Within r2SCAN, the Σ17 [1-10](334) STGB of an fcc silver bicrystal (remark: a lower structure may exist; may depend on the cell's size) is found to have a distance from the centre of the largest interstitial void to the nearest atomic nucleus of 2.20 Å.
Within HSE06 on r2SCAN geometries, an O atom (bonded to 2 In and 1 Ga; to 3 In and 1 Ga without the defect; 2.32 Å from the defect) at an O vacancy holding two H (charge 0; as two H on metals; the missing O was bonded to 1 In and 2 Ga; nearest metals Ga at 1.8 Å, In at 2.1 Å, Ga at 2.5 Å, Zn at 3.3 Å and Ga at 3.4 Å) in amorphous In-Ga-Zn oxide (In:Ga:Zn = 2:3:1) (remark: such values missed their lab check; a learned potential made the glass) is found to have a C_Q(¹⁷O) of -4.32 MHz.
Within HSE06-D3(BJ)//r2SCAN+rVV10, the reaction Al* + 3 F* + pyridine(g) → Al vacancy + AlF3(py)(g) (py = pyridine) at a top Al atom (originally bonded to 4 F and 2 O) on amorphous form of AlOF (in a rebuilt form of the surface, 1.39 nm² cell) (remark: not checked against measurements; one site of one small amorphous model) is found to have an overall reaction energy per removed atom of 3.34 eV.
Within r2SCAN ΔSCF on r2SCAN+rVV10 geometries, a C atom (in C5H8O2; bonded to O and 2 C) of reacted acetylacetone (enol) (inserted into a surface Ge-Si bond) on Si₀.₅Ge₀.₅(100) slab with one Si-bound OH and one Ge-bound H per dimer, alternating between the two sides of the row (coverage 0.82 per nm²) (remark: not checked against measurements; one random arrangement of the alloy; other products may be lower; less sure, as electrons probably drifted into a level that the hole pulls down) is found to have a C 1s core-electron binding energy shift (ΔCEBE) relative to C attached to O and 2 C in gas-phase 2,4-pentanedione, with bond lengths to heavy atoms of 1.31, 1.38 and 1.49 Å of -2.22 eV and a final-state (screening) part of the C 1s shift (relative to C bonded to O and 2 C in gaseous Hacac, 1.31, 1.38 and 1.49 Å from its heavy neighbours) of -1.70 eV.
An In atom (neighbours O at 2.05, 2.10, 2.14, 2.16 and 2.58 Å; nearest metal Zn at 3.07 Å; 2.85 Å from the defect) at an O vacancy holding two H (charge +1; as one H on metal and a hydroxyl; the missing O was bonded to 1 In, 1 Ga and 1 Zn; nearest metals Ga at 1.7 Å, Zn at 2.0 Å, Zn at 2.9 Å, In at 3.0 Å and In at 3.6 Å) in low-density amorphous structure of InGaZnO₄ at 5.24 grams per cubic centimetre was studied in r2SCAN (remark: not checked against measurements; a learned potential made the glass; this method's Ga and In couplings were 30 to 70% too small in two measured radicals; the isotropic part lacks core polarization), where its a_iso(¹¹⁵In) equals 349 MHz, its ¹¹⁵In hyperfine interaction along the principal axis of weakest coupling equals 347 MHz, its ¹¹⁵In A-tensor principal value (middle by absolute value) equals 348 MHz and its strongest principal hyperfine coupling to the indium-115 nucleus equals 352 MHz.
Sc/W co-doped tetragonal HfO₂ (P42/nmc) with 6.25% Sc and 3.12% W on the cation sites (stress-free, one quasi-random Hf29Sc2WO64 cell) was studied in HSE06 (remark: not checked against measurements; the tetragonal cell is distorted, and is tetragonal only on average), where its smallest pseudocubic lattice constant equals 5.075 Å, its intermediate edge length of the pseudocubic cell equals 5.077 Å and its max(a_pc, b_pc, c_pc) equals 5.213 Å.
F_O in baddeleyite-type HfO₂ (charge +1, on the O site with 3 Hf at 2.04 to 2.14 Å) was studied in r2SCAN, where its Hf Bader charge (mean of 2 atoms, 2.2 Å from defect centre) equals 2.66 e, its Hf Bader charge (one atom, 2.3 Å from the defect center) equals 2.66 e, its O Bader charge (mean of 2 atoms, 2.5 Å from defect centre) equals -1.33 e, its O Bader charge (one atom, 2.7 Å from the defect center) equals -1.30 e, its O Bader charge (mean of 3 atoms, 2.8 Å from defect centre) equals -1.29 e and its O Bader charge (mean of 2 atoms, 2.9 Å from defect centre) equals -1.35 e.
Within transition-state theory on optB88-vdW//r2SCAN+rVV10, the reaction Mo(CO)6 → Mo(CO)5* + CO at a full inhibitor layer of HCOOH (bound by HCOOH + OH* → CHO2* + H2O; 4.5 per nm²), less one molecule per cell, on non-crystalline Al₂O₃ with 7.2 surface OH groups per square nanometer (1.11 nm² cell, gas at 10 Pa) (remark: not checked against measurements; one patch of a glass that a learned potential made; the slab has a lower form; with estimated vibrations) is found to have a decadic logarithm of the rate coefficient in s⁻¹ for reaction out of the adsorbed state at 250 °C of -1.1.
the gas-phase dissociation Ga(OAc)2⁻ (rearranged) → Ga(OAc)⁻ + OAc was studied in ωB97M-V//ωB97X-D3(BJ) (remark: not checked against measurements), where its dissociation energy at 0 K equals 4.72 eV.
A C atom (in C12H27HfO3; bonded to O and 3 C; one of 3 alike) of the adsorbed product of the step N-H* + Hf(OtBu)4 → N-Hf(OtBu)3* + tBuOH on β-Si3N4(0001) with 6.0 NH2 and 6.0 NH per nm² (coverage 0.67 per nm²) was studied in PBEsol ΔSCF on r2SCAN+rVV10 geometries (remark: its lab check passed, but had no case like this; the product may have lower forms), where its C 1s binding energy (referenced to the vacuum level of the adsorbate-free surface, calibrated to one measured line) equals 290.76 eV.
the gas-phase reaction SnMe3(Me-amd) → SnMe2(Me-amd) + Me (Me-amd: N,N'-dimethylacetamidinato) was studied in a collision-limit estimate on CCSD(T)//PBE0-D3(BJ) (remark: not checked against measurements), where its maximum possible log10 k∞ at 200 °C, k∞ in s⁻¹ equals -12.5, its maximum possible log10 k∞ at 300 °C, k∞ in s⁻¹ equals -7.0 and its maximum possible log10 k∞ at 400 °C, k∞ in s⁻¹ equals -3.1.
Within r2SCAN + Boltzmann transport with a constant relaxation time, CaCdPb (space group P-62m) (r2SCAN structure) (remark: this method missed its lab check on Hall coefficients for a constant mean free path; a component's sign depends on the scattering that is assumed) is found to have an ordinary R_H (B ∥ a, B → 0, 295 K) of -8.52 ×10⁻¹⁰ m³/C, an ordinary weak-field Hall coefficient at 295 K with the field along the c axis (negative for electron-like carriers) of 2.53 ×10⁻¹⁰ m³/C and a 295 K ordinary Hall coeff. (low field, avg. over directions, − for electrons, + for holes) of -4.83 ×10⁻¹⁰ m³/C.